compound, symmetry, theory, G [GPa], Young's modulus [GPa], Poisson ratio, calculated density [g/cm3], B [GPa], universal elastic anisotropy (AU), expt.
tetragonal SmRh2B2C, No. 139, r2SCAN, 61.1, 167, 0.37, 8.65, 211, 1.6, -
tetragonal LaYAu, No. 129, r2SCAN, 16.7, 45.7, 0.37, 7.90, 55.1, 1.4, -
fcc krypton, No. 225, r2SCAN+rVV10, 2.7, 6.6, 0.25, 3.21, 4.4, 1.0, "density = 3.09 g/cm³ (fcc), bulk modulus = 3.5 GPa (fcc)"
LiFe(SeO3)2, I-42d, r2SCAN+U, 24.8, 63.0, 0.27, 3.68, 44.5, 1.6, -
hexagonal Ba3MoN3, No. 176, r2SCAN+rVV10, 24.4, 62.1, 0.27, 5.43, 43.9, 0.19, -
monoclinic Sr2Cu2Zn3, No. 12, r2SCAN, 23.9, 62.2, 0.30, 5.63, 51.7, 1.2, -
tetragonal MnFeS2, No. 115, r2SCAN+rVV10, 19.6, 48.0, 0.22, 3.83, 23.7, 2.9, -
cubic LaCu4In, No. 216, r2SCAN, 40.2, 106, 0.32, 8.45, 100, 0.23, -
LaSc2Ga6, P6/mmm, r2SCAN, 51.3, 127, 0.23, 5.82, 75.5, 0.33, -
Ni2Rh3O8, C2/m, r2SCAN+U, 62.5, 164, 0.31, 6.51, 134, 0.75, -
tetragonal Y2Pd4GaSn3, No. 115, r2SCAN, 23.0, 64.6, 0.40, 8.23, 108, 0.28, -
hexagonal La3AgSnS7, No. 173, r2SCAN, 29.6, 76.3, 0.29, 5.00, 60.7, 0.40, "density = 5.158 g/cm³ (hexagonal, X-ray density)"
rhombohedral Al2Ti5N3, No. 166, r2SCAN, 132, 319, 0.21, 4.51, 182, 0.05, -
monoclinic Ca3Ga4Ge4, No. 12, r2SCAN, 26.1, 67.7, 0.30, 4.76, 54.7, 0.79, -
orthorhombic Y2Ir, No. 62, r2SCAN, 17.3, 48.2, 0.39, 8.37, 74.4, 1.6, -
orthorhombic MgAl4, No. 71, r2SCAN, 34.0, 88.5, 0.30, 2.57, 73.7, 0.30, -
monoclinic PbTeF6, No. 14, r2SCAN, 15.8, 39.1, 0.24, 6.08, 23.8, 0.55, "PbTeF6 (phase not stated): density = 6.04 g/cm³ (powder, monoclinic, calculated from lattice parameters)"
Mg2ZrAg3, P4/mmm, r2SCAN, 34.9, 91.6, 0.31, 6.86, 81.5, 1.6, -
monoclinic K2NdP2S7, No. 14, r2SCAN+rVV10, 11.6, 30.2, 0.30, 2.81, 23.7, 1.4, -
tetragonal Y2NiAl4Ge2, No. 139, r2SCAN, 67.2, 164, 0.22, 4.93, 96.9, 0.07, -
cubic Sr3Rh4Si4, No. 217, r2SCAN, 51.3, 133, 0.30, 6.04, 110, 0.08, -
tetragonal CdIn2GeN4, No. 121, r2SCAN, 63.3, 166, 0.32, 6.83, 150, 1.3, -
ZrTiAu6, C2/m, r2SCAN, 39.1, 108, 0.38, 15.5, 157, 2.0, -
monoclinic C3H6BiN9O, No. 14, r2SCAN+rVV10, 9.9, 25.5, 0.29, 2.92, 20.3, 0.82, -
FePd2Pt2, I4/mmm, r2SCAN, 72.8, 196, 0.34, 15, 210, 0.76, -
monoclinic Ba3Sn2Sb2, No. 12, r2SCAN+rVV10, 18.7, 47.6, 0.27, 5.61, 33.8, 2.2, -
cubic potassium zinc trifluoride, -, r2SCAN, 39.9, 103, 0.30, 4.05, 84.7, 0.05, "shear modulus = 39.2 GPa (perovskite, 295 K, Hill average of measured single-crystal constants, ultrasonic pulse), Poisson's ratio = 0.289 (perovskite, 295 K, Hill average of measured single-crystal constants, ultrasonic pulse), density = 4.024 g/cm³ (cubic perovskite, 295 K, X-ray density), bulk modulus = 79.97 GPa (cubic perovskite, 295 K, adiabatic, from single-crystal elastic constants, ultrasonic pulse)"
Sc2ZrAlN, P4/mmm, r2SCAN, 91.9, 223, 0.21, 4.29, 128, 0.02, -
Th2Ag, I4/mcm, r2SCAN, 25.3, 68.1, 0.35, 11.3, 74.4, 0.18, -
Ba2Mn3As2O2, I4/mmm, r2SCAN, 44.4, 108, 0.22, 5.82, 61.9, 0.32, -
La2TaPt3Si4, P-4m2, r2SCAN, 61.6, 162, 0.32, 10.2, 148, 0.14, -
monoclinic LaCuSnSe3, No. 11, r2SCAN+rVV10, 21.6, 55.9, 0.29, 5.96, 38.3, 3.3, -